## a-In–Ga–Zn–O with cation ratio In:Ga:Zn = 3:1:1, O atom (bonded to 1 In and 2 Ga at 1.86 to 2.05 Å), sample 7, generated by quenching, no defect introduced
HSE06 on r²SCAN geometries results
remark: such values missed their lab check; a learned potential made the glass
oxygen-17 quadrupolar coupling C_Q: 6.23 MHz

## product complex of the gas-phase ligand exchange Ni(dmap)2 + AlH3 → NiH(dmap) + AlH2(dmap), singlet; dmap: 1-dimethylamino-2-propoxide
PW6B95-D3(BJ)//ωB97X-D3(BJ) results
remark: not checked against measurements; spin-contaminated
enthalpy relative to the separated reactants at 298 K: -288.4 kJ mol⁻¹

## rutile GeO2 in P42/mnm, Cr on Ge's site, charge -1, spin 3/2, about D2h symmetry, nucleus: Ge with 6 O at 1.86 to 1.94 Å, 3.41 Å from the atom with the most spin, mean of 4 alike
PBEsol on HSE06 geometries results
⁷³Ge NQCC (eQV_zz/h): 11.0 MHz
site spin magnetisation (Voronoi-cell integration): 0.003 electrons

## hexagonal tantalum nitride TaN in P-6m2, Sb_i
RPBE on r²SCAN geometries results
remark: not checked against measurements; it pushes an atom of N off its site
solution energy of Sb relative to bulk Sb: 13.80 eV

## amorphous indium-zinc oxide (1:5 In:Zn), Zn atom (bonded to 4 O; 3.46 Å from the defect) at an O vacancy (charge +2; the missing O was bonded to 4 Zn; nearest metals Zn at 2.1 Å, Zn at 2.4 Å, Zn at 2.5 Å, Zn at 3.1 Å and Zn at 3.2 Å)
LAK on r²SCAN geometries results
remark: such values missed their lab check; a learned potential made the glass; includes a lasting rearrangement of the glass
nuclear quadrupole coupling constant C_Q of ⁶⁷Zn: 23.6 MHz

## Ge at the Σ11 (113)[1-10] symmetric tilt grain boundary in fcc Ir, substituting on the most open Ir site, one solute atom per 0.86 nm²
r2SCAN results
remark: this method missed its lab check
segregation energy relative to a substitutional site in bulk Ir (negative = favorable segregation): -0.12 eV

## reaction IrCl(CO)3* → IrCl(CO)2* + CO* on the Al/Ir termination of IrAl(110) precovered by C2H5 at 3.9 per nm², simulation cell of 1.02 nm² in the surface plane
optB88-vdW//rev-vdW-DF2 results
remark: the same calculation in rev-vdW-DF2 missed its lab check on clean surfaces' barriers; any barrier to entering the layer is left out
apparent activation energy relative to the gas-phase reactant: -2.41 eV

## (-111) facet of monoclinic HfO2, bare before replacement of O by 2 Cl at 1.5 nm⁻², recoil ejection of HfCl from the surface, outward-normal kick to the whole HfCl group incl. shared ligands, 6 Hf-O, 1 Hf-Cl and 1 Cl-Hf bonds to the surface, Hf 2.49 Å below the highest atom, 1.31 nm² cell, 0 K
r2SCAN results
average Hf-O bond length to the surface before the kick: 2.13 Å
hafnium–chlorine bond length to the surface before the kick: 3.41 Å
chlorine–hafnium bond length to the surface before the kick: 2.54 Å
d_Hf–Cl (intragroup, before kick): 2.63 Å
sum of Bader charges over the group's atoms prior to recoil: 1.92 e
initial Bader charge of the Hf recoil atom: 2.60 e

## rutile SnO2 in P4_2/mnm, Co_Sn, charge 0, spin 1/2, about D2h symmetry, nucleus: Sn with 6 O at 2.06 to 2.09 Å, 3.68 Å from the atom with the most spin, mean of 4 alike
HSE06 results
site spin magnetisation (Voronoi-cell integration): 0.001 electrons
s contribution to the site's PAW-sphere spin magnetisation: 0.001 electrons
integrated d spin density inside the atomic PAW sphere: -0.001 electrons

## pristine Rh(111) slab, band of the symmetric Rh-O stretch of O bonded to C and three Rh (mixed with the skeletal bend at Rh bonded to O and 9 Rh; one mode per cell) at the reacting site before the step OMe* + H* → MeOH (earlier: MeOH dissociates at a bond to H), lateral cell size 1.0 nm²
r²SCAN+rVV10 results
remark: not checked against measurements
absolute IR intensity A per cell (E-field perpendicular to the surface): 1.0 km/mol

## amorphous sp²-bonded BN, reaction B-N + HCl → B-Cl + H-N of one molecule with one B-N bond, at one 1.45 Å bond picked for a low transition state, with the attacked B bonded to 3 N, and the leaving N to 3 B at angles of 112° and 115° to the bond
r²SCAN+rVV10 results
remark: this method missed its lab check on reaction energies; the glass is a bond-switching model; the molecule falls apart with next to no barrier; the attacked bond doesn't fully break
reaction energy relative to the gas-phase molecule and the pristine glass (negative = exothermic): -1.03 eV

## amorphous Si3N4 bearing fluorine and NH in a rearranged geometry, one impact of a neutral 25 eV Br atom, vertical incidence, aimed 0.1 Å from the highest Si, line passing 0.69 Å from an F at z = +0.6 Å and 0.10 Å from an Si at z = −0.8 Å (z up from the top), slab 0 K, depth below the host's top atom, negative above
r²SCAN molecular dynamics results
remark: one trajectory, not a mean; a learned potential made the glass
projectile kinetic energy at 1.2 fs: 25.08 eV
projectile kinetic energy at 9.3 fs: 25.06 eV
projectile kinetic energy at 17.4 fs: 24.60 eV
projectile kinetic energy at 25.5 fs: 20.61 eV
projectile kinetic energy at 29.2 fs: 17.16 eV
projectile kinetic energy at 35.3 fs: 12.94 eV

## V_O defect in the interface region of a-Al2O3 on a-SiO2, 5.2 Å into the amorphous Al2O3 from interface 1, total charge +2, reaction: H in the O vacancy + H on a nearby anion → the vacancy + H2
HISS results
remark: one path at one site in one model; the vacancy has moved by the end; an end point may not be fully relaxed; may include a change elsewhere in the stack; not checked against measurements
back-reaction barrier, Eb,rev: 1.40 eV
energy of the final state relative to the initial state: -0.83 eV

## dehydrated amorphous SiO2 surface exposing strained silicon atoms and bearing 1.4 free OH groups per square nanometer, O atom (bonded to O, and to Si of the surface) of intact adsorbed O3, at a coverage of 0.69/nm²
r²SCAN on r²SCAN+rVV10 geometries results
remark: one small patch, and a learned potential made the glass; the surface is metastable, as it has a lower form; less sure, as electrons probably drifted into a level that the hole pulls down
Bader charge on core-ionised O, counting the hole's positive charge: -0.46 e
number of electrons gained by the adsorbate on core-hole formation from Bader analysis, which overestimates the charge transfer: 0.57

## amorphous indium-gallium oxide (2:1 In:Ga), O atom (bonded to 3 In; to 2 In and 1 Ga without the defect; 1.81 Å from the defect) at interstitial H (charge -1; as a hydroxyl; nearest metals In at 2.4 Å, In at 2.5 Å, In at 2.5 Å, In at 2.6 Å and Ga at 3.0 Å)
HSE06 on r²SCAN geometries results
remark: such values missed their lab check; a learned potential made the glass; metals trap two of the electrons, and in HSE06 such forms are almost never as stable as charge +1; includes a lasting rearrangement of the glass
oxygen-17 quadrupolar coupling C_Q: 5.32 MHz

## rhombohedral LaAlO3, Ti_Al, overall spin moment 0 μB when the defect charge is +1, 1 μB when it is 0
HISS results
remark: from an extrapolated curve; such barriers missed their lab check, and real ones can be far lower
classical electron capture barrier at charge +1 from the configuration coordinate diagram: 0.13 eV

## clean AlN(10-10), reaction H2O(g) → OH* + H* (dissociative adsorption; OH goes to the Al atom and H to the N atom) at two top atoms that face each other across a trough (bare Al and bare N), 1.23 nm² cell
RPBE//r²SCAN+rVV10 results
remark: not checked against measurements
overall reaction energy, from the separated reactants to the product: -2.28 eV

## 2×1-reconstructed Si0.5Ge0.5(100) surface, one H per dimer atom, etch step Cl2(g) → Cl (on a further Ge) + Cl (on a further Si), with the surface's Si-Ge parted (the first reaction of Cl2 near the Si-Ge dimer bond of (*Ge)2(*GeH)SiH), near the site: one Ge atom starts bonded to H at 1.54, Si at 2.40, Si at 2.41, Si at 2.44 Å, 1.22 nm² cell
transition-state theory on RPBE//r²SCAN+rVV10 results
remark: r2SCAN+rVV10 missed its lab check on barriers; another bond may react more easily; one random arrangement of the alloy
log10 of the rate per vacant site in s⁻¹ for barrier crossing from the gas phase, 1 Torr and 25 °C: -5.7
log10 of the rate per vacant site in s⁻¹ for barrier crossing from the gas phase, 1 Torr and 250 °C: -2.2
log10 of the rate per vacant site in s⁻¹ for barrier crossing from the gas phase, 1 Torr and 600 °C: -0.2

## V_O with added H near the a-Hf0.5Zr0.5O2/a-SiO2 interface, z = 0.3 Å into amorphous Hf0.5Zr0.5O2, with z = 0 at interface 1
TASK results
remark: one site in one model; the passivant doesn't stay bonded at the defect; includes a wider rearrangement of the stack; the same calculation in HSE06 missed its lab check
E(+3/+1) − EV, with EV of amorphous Hf0.5Zr0.5O2: 1.74 eV

## second transition state in the aqueous cleavage of the Ge-Ge bond of Ge(OH)2F-GeH3 (a cluster model of germanium) by F⁻, 3 further explicit waters, etchant at 1 mol/L, associative path; at this point: Ge-F forms
B3LYP-D4/C-PCM results
Ge–Ge(leaving group) distance: 2.439 Å
magnitude of the imaginary vibrational frequency: 164 cm-1
d(Ge–F) of the forming bond: 2.430 Å
angle θ between the incipient bond and the bond to the leaving group (LG): 163 degrees

## subsurface interstitial S under the Pd(100) surface, 1.6 S atoms/nm², most stable site up to 2.15 Å deep
RPBE on rescaled rev-vdW-DF2 geometries results
remark: the same calculation in rev-vdW-DF2 missed its lab check on pure metals; a host atom moved far off its site
absorption energy (S referenced to gas-phase H2S − H2, negative = exothermic): 0.11 eV
ΔE relative to on-surface S: 2.02 eV

## reaction SiH3CH3* → SiH2CH3* + H* on Ni-terminated δ-Ni2Si(100) (axes b < a < c) precovered with 2.9 PF3 per nm², simulation cell of 1.05 nm² in the surface plane
harmonic transition-state theory on r²SCAN+rVV10//rev-vdW-DF2 results
remark: the same calculation in rev-vdW-DF2 missed its lab check on clean surfaces' barriers; it may split as it lands; the layer rearranges into a higher form than its reference, and a lower one may exist
log10 kf(200 °C) in s⁻¹: 10.8
log10 kf(300 °C) in s⁻¹: 11.3
log10 kf(400 °C) in s⁻¹: 11.6

## the reaction Mo((CH3)3CNH)((CH3)3CN)N* → Mo((CH3)3CN)2N* + H* on Mo/N-terminated β-Mo2N(001)
r²SCAN+rVV10//rev-vdW-DF2 results
remark: the same calculation in rev-vdW-DF2 missed its lab check; the program warned about an electronic state; the barrier may be far too high, as the path may not begin at the reactant's lowest pose
activation energy (Ea) relative to the adsorbed reactant state: 1.25 eV

## cuprite (Cu2O), Mg_Cu–Mg_Cu pair, charge +2, atom: Mg with 4 O at 1.94 to 2.12 Å, part of the defect
HSE06 ΔSCF on r²SCAN geometries results
remark: such values missed their lab check, which had only other elements; the frozen core may make Mg's shifts 10 to 20% too large
Mg 2p core-level binding energy shift relative to substitutional Mg on the Cu site in charge state +1: 0.57 eV

## a-In–Ga–Zn–O with cation ratio In:Ga:Zn = 1:3:2, Zn atom (bonded to 3 O; to 4 O without the defect; 1.77 Å from the defect) at an O vacancy (charge 0; the missing O was bonded to 1 In and 2 Zn; nearest metals Zn at 1.8 Å, In at 1.8 Å, Zn at 1.8 Å, In at 3.4 Å and In at 3.4 Å)
HSE06 on r²SCAN geometries results
remark: such values missed their lab check; a learned potential made the glass
nuclear quadrupole coupling constant C_Q of ⁶⁷Zn: -15.7 MHz

## AlH(CH3)2 on Al/Co-terminated CoAl(110) in the presence of preadsorbed CH2CHCH2 (3.3 × 10¹⁴ cm⁻²), simulation cell of 0.91 nm² in the surface plane
rev-vdW-DF2 results
remark: this method missed its lab check on clean surfaces
adsorption energy, with more negative values meaning stronger binding: -2.39 eV

## stibnite Sb2S3, W_i
r²SCAN+rVV10 results
remark: the spin is unsure; a lower state may be missing; this charge state isn't settled
m_loc(W), q = +5, PAW-sphere projection: 0.76 μ_B
m_loc(W), q = +3, PAW-sphere projection: 2.02 μ_B
m_loc(W), q = -1, PAW-sphere projection: 0.54 μ_B

## uncovered alpha-MoO3(010) surface, recoil ejection of O from the surface, 10.34 eV primary knock-on atom O, 1.95 Å deeper than the outermost atom, 2 O–Mo bonds to the slab, directed along the normal toward vacuum, 1.29 nm² cell, 0 K, one simulation
r²SCAN molecular dynamics results
net upward shift of the oxygen atom 61.06 fs into the trajectory: 3.55 Å
net upward shift of the oxygen atom 82.06 fs into the trajectory: 4.05 Å
net upward shift of the oxygen atom 105.27 fs into the trajectory: 4.56 Å
net upward shift of the oxygen atom 125.55 fs into the trajectory: 5.02 Å
net upward shift of the oxygen atom 149.55 fs into the trajectory: 5.57 Å

## [Ge(C2H4NO2)2(OH)3]− in water, octahedral, singlet, ligand bound by 2 amine N and 1 carboxyl O; ligand, in any protonation state: glycinate
ωB97M-V/SMD//B3LYP-D4 with 12 explicit outer waters results
total IAO charge on the outer water molecules: -0.54 e

## perovskite (SrZrO3)_8 containing 1 Sr-site La and 1 O-site N, most stable configuration found, fully relaxed, Pm symmetry, pseudocubic a ≤ b ≤ c, clamped single-domain values at 0 K
r²SCAN+rVV10 with PBEsol's Born charges and ε∞ results
remark: this method missed its lab check; the cell is polar, so this may be a frozen ferroelectric's response
⟨εs⟩: 36.2
εs along a: 35.5
static εr along b: 34.7
c-axis static dielectric constant: 38.5

## amorphous Ga-Zn oxide (Ga:Zn = 1:1), Zn atom (bonded to 4 O; 3.03 Å from the defect) at an O vacancy with one H 2.2 Å away (charge -1; as H on metal; the missing O was bonded to 1 Ga and 3 Zn; the metals nearest to the vacant site are Ga at 1.5 Å, Zn at 1.7 Å, Zn at 1.8 Å, Zn at 2.0 Å and Ga at 3.3 Å)
HSE06 on r²SCAN geometries results
remark: such values missed their lab check; a learned potential made the glass; metals trap two of the electrons; the sign means little, as η is near 1
nuclear quadrupole coupling constant C_Q of ⁶⁷Zn: -24.0 MHz

## a single Ge adatom on W(211)
transition-state theory on RPBE with PBEsol's prefactor results
remark: the same calculation in r2SCAN+rVV10 missed its lab check on barriers
Γ_hop per path in the easiest direction at 25 °C: 170000 s⁻¹
Γ_hop per path in the easiest direction at 100 °C: 4.8e+06 s⁻¹
Γ_hop per path in the easiest direction at 250 °C: 2.2e+08 s⁻¹
Γ_hop per path in the easiest direction at 400 °C: 1.8e+09 s⁻¹